Crystal & Symmetry & Method & Remark & Mixing energy relative to LiNbO3 and KNbO3 in the R3c structure [meV per atom] \\
\hline
rhombohedral ordered K0.5Li0.5NbO3 & R3, no. 146 & MS2 & doubtful: the cell and its end members may not have kept one structure & 54.98 \\